| Compound | Symmetry | System | Functional | Result |
|---|---|---|---|---|
| TiTa4Mo | No. 12 | -0.75% [100] uniaxial strain | r2SCAN+D3(BJ)-ATM+SOC | DOS within ~0.2 eV of E_F 1.208 states/eV per atom; strain energy per atom 0.533 meV/atom; uniaxial stress σ (positive in tension) -1.330 GPa |
| Zr2SSeTe2 | P3m1 | at 1.5 GPa | r2SCAN+D3(BJ) | DOS within ~0.2 eV of E_F 0.152 states/eV per atom |
| AgAu4Sn | F-43m | - | PBEsol | DOS within ~0.2 eV of E_F 0.564 states/eV per atom |
| rhombohedral perovskite LaCuO3 | - | +1.2% [0001] uniaxial strain | LDA | DOS within ~0.2 eV of E_F 0.275 states/eV per atom |
| L11 PtCu | No. 166 | at 6 gigapascals | rev-vdW-DF2 | DOS within ~0.2 eV of E_F 0.457 states/eV per atom; mean Fermi speed 7.024 10⁵ m/s |
| TiNbGa6 | No. 123 | - | PBEsol | DOS within ~0.2 eV of E_F 0.229 states/eV per atom; Voigt–Reuss–Hill shear modulus 94.71 GPa; VRH-averaged elastic modulus E 227.1 GPa; elastic constant C11 239.7 GPa; elastic constant C12 100.6 GPa; elastic constant C13 51.56 GPa |
| Mo6B3C | Amm2 | - | HSE12 | DOS within ~0.2 eV of E_F 0.353 states/eV per atom |
| TiTa2Nb3C3 | No. 146 | - | LDA | DOS within ~0.2 eV of E_F 0.622 states/eV per atom |
| LaAu | No. 63 | - | r2SCAN+rVV10 | DOS within ~0.2 eV of E_F 0.668 states/eV per atom; mean Fermi speed 4.778 10⁵ m/s |
| Y4InAl | No. 187 | - | HSE12 | DOS within ~0.2 eV of E_F 0.892 states/eV per atom; Voigt–Reuss–Hill shear modulus 25.77 GPa; VRH-averaged elastic modulus E 67.41 GPa; elastic constant C11 90.17 GPa; elastic constant C12 66.46 GPa; elastic constant C13 26.66 GPa |
| YNi2Ga4 | No. 139 | - | HSE06 | DOS within ~0.2 eV of E_F 0.386 states/eV per atom |
| L12 TiPt3 | No. 221 | with the lattice vectors of HfPt3 | r2SCAN+SOC | DOS within ~0.2 eV of E_F 0.368 states/eV per atom |
| TaZn2Sb | No. 119 | - | OFR2 | DOS within ~0.2 eV of E_F 0.171 states/eV per atom; mean Fermi speed 3.677 10⁵ m/s |
| BaRu2GeAs | I4mm | - | HSE06 | DOS within ~0.2 eV of E_F 0.328 states/eV per atom; Voigt–Reuss–Hill shear modulus 57.34 GPa; VRH-averaged elastic modulus E 136.8 GPa; elastic constant C11 202.1 GPa; elastic constant C12 60.00 GPa; elastic constant C13 37.22 GPa |
| Ag2BC2 | No. 139 | - | HSE12 | DOS within ~0.2 eV of E_F 0.280 states/eV per atom; Voigt–Reuss–Hill shear modulus 22.24 GPa; VRH-averaged elastic modulus E 59.56 GPa; elastic constant C11 181.1 GPa; elastic constant C12 121.6 GPa; elastic constant C13 20.18 GPa |
| YCu4Ag | No. 216 | - | MS2 | DOS within ~0.2 eV of E_F 0.582 states/eV per atom |
| NbWSe2Te2 | P3m1 | - | PBEsol | DOS within ~0.2 eV of E_F 0.553 states/eV per atom |
| Al2GaB6 | No. 166 | - | WC | DOS within ~0.2 eV of E_F 0.129 states/eV per atom |
| Nb2IrPd | No. 123 | - | MS2 | DOS within ~0.2 eV of E_F 0.743 states/eV per atom; mean Fermi speed 5.169 10⁵ m/s |
| V3Cu | No. 65 | - | LDA | DOS within ~0.2 eV of E_F 0.881 states/eV per atom; mean Fermi speed 3.346 10⁵ m/s |
| Ir2NiSi6 | No. 164 | - | mBEEF | DOS within ~0.2 eV of E_F 0.225 states/eV per atom |
| TiVTa2C4 | No. 10 | - | HSE06 | DOS within ~0.2 eV of E_F 0.308 states/eV per atom |
| Ir2NiAu2 | R-3m | - | LDA | DOS within ~0.2 eV of E_F 1.009 states/eV per atom; spin polarization near the Fermi level -12.12 %; largest on-site spin moment 0.192 Bohr magnetons |
| Ni2GeSi | No. 26 | - | HSE12+SOC | DOS within ~0.2 eV of E_F 0.192 states/eV per atom |